Calculated properties

Q: What does r²SCAN+D3(BJ) give for a sheet of Sn3O4 [P21/c] (1 layer)?
A: The electron effective mass m* is 0.73 m₀.

Q: What does GGA-PBEsol give for a Zn dopant on an In site in CaInB2O6 [R-3] (1/4 substitution)?
A: The energy of substitution is 2.58 eV.

Task: estimate the r2SCAN meta-GGA result for Hf substituting for Ca in Sr3CaZn4 [P4/mmm] (1 in 4).
Answer: DOS within ~0.4 eV of E_F 0.656 states/eV per atom

Task: estimate the HSE06 hybrid DFT result for Mg2TeSO8 [P-4m2] (remark: doubtful: it includes the strain energy of another functional's geometry).
Answer: energy relative to the composition-weighted average of MgSO4 and MgTeO4 in their F-43m forms 14.86 meV atom⁻¹

Q: What does HISS give for the ordered Mg0.5Zn0.5Sc (110) surface [P4/mmm] (7.0 Å thick layer)?
A: The E_vac − E_F is 3.70 eV.

Task: estimate the HSE06 hybrid DFT result for the FeSb2O6 (100) surface [P42/mnm] (7.0 Å thick layer).
Answer: total magnetic moment per atom 0.45 μ_B/atom

Q: What does GGA-PBEsol give for a neutral Ga-on-As antisite in Pt5GaAs [P4/mmm] (28-atom supercell, referenced to the pure elements)?
A: The ΔE_f is -0.49 eV.

Task: estimate the HSE06@PBE result for Rh2O3(II)-type indium(III) oxide.
Answer: calculated band gap 2.40 eV
Measurements on In2O3 (cubic, Ia-3) find a band gap of 2.8 eV (direct).

Q: What does r2SCAN meta-GGA give for the Ba3Zn4Ge2 (110) surface [C2/m] (8.2 Å thick layer)?
A: The surface formation energy is 0.79 J m-2.

Q: What does r2SCAN meta-GGA give for an Au dopant on a Pd site in RhPd3As8 [R-3] (1/6 substitution)?
A: The lattice constant a is 8.503 Å, the unit-cell parameter c is 10.47 Å, the mean distance between the dopant and its 6 nearest neighbours is 2.586 Å and the ΔV_atom/V_atom is 0.854 %.

Q: What does GGA-PBEsol give for a neutral Mg vacancy defect (site 3 of 3) in Mg3CdZn2Se6 [Cm] (36-atom supercell, referenced to the pure elements) (remark: doubtful)?
A: The ΔE_f is 4.83 eV.

Q: What does HSE06 hybrid DFT give for a (100)-oriented slab of BaAl2S4 (barium thioaluminate) (ca. 8 Å thick, in the ordered crystal's own setting, outermost S sites occupied by Se)?
A: The calculated E_g (direct) is 4.221 eV.

Q: What does r2SCAN meta-GGA give for Cr5Ir4 [I4/mmm]?
A: The average distance between Cr and its 12 nearest neighbours is 2.624 Å.

Task: estimate the r2SCAN meta-GGA result for a neutral Ta-on-Nb antisite (site 2 of 6) in Ta2Nb6AsP7 [Pm] (supercell of 32 atoms).
Answer: average outward displacement of the defect's nearest neighbors -0.003 Å and maximum change in position of a host atom 0.008 Å

Task: estimate the HSE06 hybrid DFT result for the (100) surface of CaHf2Ir2 [I4/mmm] (4.4 Å film) (remark: doubtful).
Answer: DOS within ~0.2 eV of E_F 0.702 states/eV per atom

Task: estimate the PET-OMat-S (machine-learned potential) result for the Pt2AgZn2 (100) surface [P4/mbm] (11.0 Å thick layer).
Answer: surface formation energy 1.37 J m-2

Q: What does AM05 give for Nb5Si3 (pentaniobium trisilicide) [P63/mcm]?
A: The DOS within ~0.4 eV of E_F is 0.714 states/eV per atom.

Task: estimate the mTASK result for an As dopant on a S site in MnHgC4N4S4 [I-4] (1/8 substitution) (remark: doubtful).
Answer: calculated widest gap in the density of states around E_F 2.038 eV

Task: estimate the HSE06 hybrid DFT result for a neutral Ta vacancy (site 2 of 4) in Ta4WC2N3 [P3m1] (40-atom cell, from the pure elements) (remark: doubtful: it includes the strain energy of another functional's geometry).
Answer: ΔE_f 4.38 eV

Q: What does HSEsol give for the Ruddlesden-Popper Sr3Fe2O6 (101) surface [I4/mmm] (7.5 Å thick layer) (remark: not the ground state; doubtful: this k-mesh is coarse for a metal)?
A: The electron affinity χ is 2.63 eV.

Q: What does MS1 give for a neutral O interstitial in Cd5Zn3S7Te [Cm] (32-atom supercell, referenced to the pure elements) (remark: doubtful: it includes the strain energy of another functional's geometry)?
A: The ΔE_f is -0.38 eV.

Task: estimate the GGA-PBEsol result for AgCu9 [C2/m].
Answer: lowest q = 0 optical phonon frequency ν_opt (minus sign if imaginary) 81.70 cm-1

Task: estimate the GGA-PBEsol result for MoCo8 [I4/mmm].
Answer: density 9.752 g/cm^3, mean distance to the closest neighbouring atom 2.426 Å and average distance between Mo and its 12 nearest neighbours 2.507 Å

Task: estimate the SevenNet-0 (machine-learned potential) result for a Fe dopant on a Co site in ScCoSn4 [Fmmm] (1/4 substitution).
Answer: energy of substitution 0.25 eV

Q: What does PET-OMat-S (machine-learned potential) give for neutral interstitial Hg in MgCdHgTe3 [P-4m2] (24-atom supercell, referenced to the pure elements)?
A: The ΔE_f is 1.32 eV.

Task: estimate the r²SCAN+D3(BJ) result for a 2D sheet of HfTaS2Se2 [Cm] (number of layers: 2) (remark: doubtful).
Answer: E_vac − E_F 4.96 eV

Task: estimate the DFT-LDA result for a neutral Al vacancy defect (site 6 of 8) in IrRh2Al8 [P1] (33-atom supercell, referenced to the pure elements) (remark: doubtful: it includes the strain energy of another functional's geometry).
Answer: ΔE_f 1.53 eV

Q: What does r2SCAN meta-GGA give for a neutral Zn-on-Te antisite (site 3 of 3) in MgZn3SeTe3 [R3m] (32-atom cell)?
A: The average outward displacement of the defect's nearest neighbors is -0.040 Å and the maximum change in position of a host atom is 0.098 Å.

Task: estimate the r²SCAN+D4 result for a Te dopant on an I site (site 3 of 3) in CuInBrI3 [P1] (1/15 substitution).
Answer: net spin magnetic moment per cell 1 μ_B and largest atomic spin magnetic moment 0.332 μ_B

Task: estimate the GGA-PBEsol result for a Ge dopant on an As site in BaCu6As2 [P4/mmm] (x_Ge = 25%).
Answer: DOS within ~0.4 eV of E_F 0.343 states/eV per atom

Task: estimate the DFT-LDA result for MgYIn [P-62m].
Answer: DOS within ~0.4 eV of E_F 0.337 states/eV per atom

Q: What does TASK give for the AuAsO4 (100) surface [I-4] (9.0 Å thick layer)?
A: The E_vac − E_VBM is 8.21 eV.